Calculated properties

When Ag on Si's site in diamond cubic Si in Fd-3m (net spin 1 μB at charge 0 and 2 μB at charge -1) is calculated with HISS (remark: the spin is unsure; such values missed their lab check), the structural relaxation energy of the q = 0 state from the atomic positions of the q = -1 state is 0.11 eV, the S (q = 0, from the q = -1 geometry) is 5.8, the effective vibrational energy ħΩ of the charge 0 state along the 0/-1 configuration coordinate is 19 meV, the structural relaxation energy of the q = -1 state from the atomic positions of the q = 0 state is 0.13 eV, the S (q = -1, from the q = 0 geometry) is 6.2 and the effective vibrational energy ħΩ of the charge -1 state along the 0/-1 configuration coordinate is 22 meV.
We ran r2SCAN+rVV10 on the polar o-phase of HfO2 (Pca2₁) ((111) film at +3% biaxial strain) and found that its average Z*_Born(Hf) is 5.20 e and its average Z*_Born(O) is -2.60 e.
We ran LAK on r2SCAN geometries on an O atom (bonded to 2 In and 1 Ga; 3.06 Å from the defect) at an O vacancy (charge 0; the missing O was bonded to 1 In and 2 Ga; nearest metals Ga at 1.6 Å, Ga at 1.8 Å, In at 2.3 Å, Zn at 2.9 Å and Zn at 3.0 Å) in am-InGaZnO4 (remark: such values missed their lab check; a learned potential made the glass) and found that its ¹⁷O quadrupole coupling C_Q (eQV_zz/h) is 3.99 MHz.
We ran r2SCAN+rVV10 on the reaction C4H12NSi* + H2 → C4H13NSi + H* at a full inhibitor layer of bis(dimethylamino)dimethylsilane (bound by SiMe2(NMe2)2 + H* → SiC4H12N* + C2H7N; 2.3 per nm²) on hydroxylated monoclinic ZrO2(-111) with 4.5 bridging OH nm⁻² (1.33 nm² cell) (remark: this method missed its lab check on layers' densities and losses; a higher saddle may lie on the way) and found that its transition-state energy relative to the adsorbed state is 1.84 eV and its energy of the transition state with respect to the separated reactants is 1.71 eV.
We ran RPBE on a single Al adatom on Ru(0001), with a full layer of H in fcc hollows (remark: the same calculation in r2SCAN+rVV10 missed its lab check on barriers) and found that its hopping barrier along the easiest diffusion direction is 0.208 eV.
When a Zn atom (in C2H5Zn; bonded to C, and to O of the surface) of the adsorbed product of the step O-SiMe3* + ZnEt2 → O-ZnEt* + SiMe3Et (earlier: SiMe3(NMe2) binds at O-H and loses NMe2 as HNMe2) on α-cristobalite SiO2(101) with 4.9 single silanols per nm² (coverage 0.61 per nm²) is calculated with HSE06 ΔSCF on r2SCAN+rVV10 geometries (remark: its lab check passed, but had no case like this; its calibration, in a metal, may not carry over; the product may have lower forms), the Zn 2p3/2 core-electron binding energy (CEBE) from the adsorbate-free substrate's vacuum level on a scale anchored to one measured line is 1028.21 eV.
When an O atom (bonded to 2 In and 2 Zn at 1.95 to 2.22 Å) in amorphous ternary oxide containing indium and zinc in a mole ratio of 1 to 3 (defect-free, quenched sample 4) is calculated with HSE06 on r2SCAN geometries (remark: such values missed their lab check; a learned potential made the glass; the sign means little, as η is near 1), the ¹⁷O quadrupole coupling C_Q (eQV_zz/h) is -1.84 MHz.
We ran r2SCAN+rVV10 on Si on the Hf sublattice at the 180° domain boundary on (010) in polar orthorhombic Hf0.5Zr0.5O2 (Pca2_1, No. 29) (with the tetragonal pattern kept and the polar layers in register, cations ordered in planes that alternate along c, at +1% biaxial strain across the polar axis, charge 0, defect at (0, 0, 0) of the non-polar parent's cell, one defect per 53 Å² of wall) (remark: not checked against measurements; the defect partly reverses its neighbours; the wall slides freely from some places) and found that its domain-wall binding energy of the defect (positive = bound) is 0.840 eV.
When a freestanding 0.47-nm-diameter nanowire oriented along the [111] direction of Mo in Im-3m (3 atoms per repeat) is calculated with RPBE on rescaled r2SCAN geometries (remark: not checked against measurements; the relaxation wasn't fully converged), the E − E_bulk per atom at 0 K is 2.362 eV atom⁻¹ and the surface excess energy based on nominal area at 0 K is 2.79 J/m^2.
We ran r2SCAN ΔSCF on r2SCAN+rVV10 geometries on a surface Al atom (bonded to 3 N and 2 F; 1.7 Å below the adsorbate-free surface's top heavy atom) beside reacted SiCl4 (split into Cl3Si (on F) and Cl (on Al)) on AlN(0001) with a 3:4 ratio of adsorbed F to top-layer Al (coverage 1.00 per nm²) (remark: its lab check passed, but had no case like this; the slab has an unscreened polarization field; the slab's own field lowers the top's lines by roughly 0.55 eV against the substrate's; other products may be lower) and found that its E_B(Al 2p3/2) − E_B(substrate Al 2p3/2) is 0.92 eV and its initial-state contribution to the Al 2p3/2 core-level shift relative to the substrate peak is 0.63 eV.
We ran HSE on interstitial Ru in wurtzite GaN in P63mc (net spin 1 μB at charge +1 and 0 μB at charge 0, in a metastable form at charge +1) (remark: one charge is never the lowest (negative U); the spin is unsure) and found that its mass-weighted structural difference ΔQ = (Σ m_i ΔR_i²)^½ between charge states +1 and 0 is 1.27 amu^½ Å and its largest single-atom relaxation between charge states +1 and 0 is 0.10 Å.
We ran harmonic transition-state theory on r2SCAN+rVV10//rev-vdW-DF2 on the dissociation of adsorbed CH3C(N)(O)N into adsorbed CH3C(O)N and N on Cu(111) (remark: the same calculation in rev-vdW-DF2 missed its lab check on barriers) and found that its 200 °C forward rate constant, log10(k/s⁻¹) is 10.5, its 300 °C forward rate constant, log10(k/s⁻¹) is 11.0, its 400 °C forward rate constant, log10(k/s⁻¹) is 11.3 and its log10 k_b (s⁻¹ per site, unit coverages) at 300 °C is -1.3.
We ran binary-encounter-Bethe (BEB) theory on Hartree-Fock orbitals with an ωB97M-V threshold on gaseous ZnEt2(OMe2) (name: (dimethyl ether)diethylzinc) (remark: not checked against measurements) and found that its total electron ionization (EI) cross-section maximum is 21.5 Å² and its electron energy E_max at peak ionization cross section is 78 eV.
We ran ωB97M-V//ωB97X-D3(BJ) on the gas-phase conversion of HfF4 to HfF3I via protonolysis by HI with release of HF (remark: this method missed its lab check on transition metals' reaction enthalpies) and found that its enthalpy change from reactants to products at 298 K is 41.4 kJ mol⁻¹, its Gibbs free energy of reaction at 100 °C and 1 bar is 38.8 kJ mol⁻¹, its Gibbs free energy of reaction at 200 °C and 1 bar is 38.4 kJ mol⁻¹, its Gibbs free energy of reaction at 300 °C and 1 bar is 38.0 kJ mol⁻¹ and its Gibbs free energy of reaction at 400 °C and 1 bar is 37.6 kJ mol⁻¹.
When the reactant complex of the gas-phase ligand exchange TaI5 + AlCl3 → TaClI4 + AlCl2I (singlet) is calculated with PW6B95-D3(BJ)//ωB97X-D3(BJ) (remark: not checked against measurements), the relative enthalpy at 298 K (vs. separated reactants) is -67.2 kJ mol⁻¹.
When a surface Ir atom (bonded to 9 Ir, and to O of the adsorbate; 0.1 Å above the adsorbate-free surface's top heavy atom) beside intact adsorbed AlMe2(OiPr) on clean Ir(111) surface (coverage 0.98 per nm²) is calculated with RPBE ΔSCF on r2SCAN+rVV10 geometries (remark: its lab check passed, but had no case like this; partly dissociated, with a bond stretched by over 18%), the Ir 4f7/2 core-electron binding energy (CEBE) from E_F on a scale anchored to one measured line is 60.72 eV and the E_B(Ir 4f7/2) − E_B(substrate Ir 4f7/2) is -0.09 eV.